Calculated properties

formula	system	method	remark	result
SH adsorbed on hydroxylated α-Al2O3(0001), with 15.3 bridging OH per nm²	coverage 0.73 per nm², intact	r²SCAN+rVV10	not checked against measurements	adsorption energy E_ads (negative = exothermic) -0.60 eV
GaMe3 adsorbed on α-quartz SiO2(0001) with 9.7 geminal silanols per nm²	molecular adsorption, coverage 0.70 nm⁻²	RPA+rSE@PBEsol//r²SCAN+rVV10	not checked against measurements	adsorption energy E_ads (negative = exothermic) -0.63 eV
OH on fluorinated r-SnO2(110) with terminal and bridging F densities of 4.7 and 4.7 nm⁻²	molecular adsorption, coverage 0.78 nm⁻²	rev-vdW-DF2//r²SCAN+rVV10	not checked against measurements; depends on the slab's thickness	adsorption energy E_ads (negative = exothermic) -0.52 eV
Ta(CH3O)5(ads) on Al3Ta(110) with Al termination and a precoverage of 17.2 Al/nm²	surface cell area 1.86 nm²	RPBE//rev-vdW-DF2	the same calculation in rev-vdW-DF2 missed its lab check on clean surfaces	E_ads (negative if bound) -0.15 eV
AlMe2Cl adsorbed on chlorinated monoclinic HfO2(-111), with 2.3 terminal Cl and 6.9 bridging Cl per nm²	coverage 0.76 per nm², intact	r²SCAN+rVV10	not checked against measurements; counts from the monomer, though the vapour can be largely dimers	adsorption energy E_ads (negative = exothermic) -0.79 eV
SiF4 on Mo(321)	-	RPBE//rev-vdW-DF2	the same calculation in rev-vdW-DF2 missed its lab check	E_ads (negative if bound) 0.13 eV; formation energy referenced to gas-phase HF, SiH4 and H2 -4.50 eV
SiF4 on β-Si3N4(0001) (6.0 F/nm², 6.0 NH/nm²)	molecular adsorption, coverage 0.67 nm⁻²	RPBE-D3//r²SCAN+rVV10	not checked against measurements	adsorption energy E_ads (negative = exothermic) -0.27 eV
ZnEt2 adsorbed on fluorinated bixbyite Y2O3(111), with 3.1 bridging F per nm²	molecular adsorption, coverage 0.52 nm⁻²	RPBE-D3//r²SCAN+rVV10	not checked against measurements	adsorption energy E_ads (negative = exothermic) -0.90 eV
Hf(NMe2)4 adsorbed on Ru(0001), with a full layer of H in fcc hollows	molecular adsorption, coverage 0.99 nm⁻²	r²SCAN+rVV10	not checked against measurements; partly dissociated, with a bond stretched by over 18%; a bond of the surface opens	adsorption energy E_ads (negative = exothermic) -1.61 eV
TaCl5 on clean β-Ga2O3(010)	molecular adsorption, coverage 0.73 nm⁻²	r²SCAN+rVV10	not checked against measurements; partly dissociated, with a bond stretched by over 18%; the surface is metastable, as it has a lower form; at best metastable, as a reacted form is lower in r2SCAN+rVV10	adsorption energy E_ads (negative = exothermic) -3.78 eV
HfCl4 adsorbate on Si(111) with a complete Si–F termination layer	molecular adsorption, coverage 0.87 nm⁻²	ωB97M-V//r²SCAN+rVV10	not checked against measurements; an idealized termination; at best metastable, as a reacted form is lower in r2SCAN+rVV10	adsorption energy E_ads (negative = exothermic) -0.38 eV
CF3 adsorbed on a free monolayer of MoS2	coverage 0.72 per nm², intact	r²SCAN+rVV10	not checked against measurements	adsorption energy E_ads (negative = exothermic) -0.25 eV